Compound & Symmetry & System & Theory & Remark & Result \\
\hline
TiMoS4 & Cm & sheet, 1 layer & rev-vdW-DF2 & - & cleaving energy 0.40 J m-2 \\
FeIr2 (100) & C2/m & film thickness 14.0 Å & hybrid DFT (HSE06) & not the ground state & D(E) averaged from about 0.2 eV below to about 0.2 eV above EF 0.562 states/eV per atom; spin polarization near EF -8.73 %; max. atomic spin moment ms 3.527 μ_B \\